Q: What does r²SCAN+SOC give for a neutral vacancy on the vanadium sublattice (v<sub>V</sub>) in VZn<sub>3</sub>Ga<sub>3</sub> [R-3m, no. 166] (relative to the pure elements, supercell of 28 atoms)?
A: The defect formation energy is 2.41 eV.

Task: estimate the optB88-vdW result for La2RhZn3 [Pmm2].
Answer: DOS near E<sub>F</sub> (about ±0.4 eV) 0.737 states/eV per atom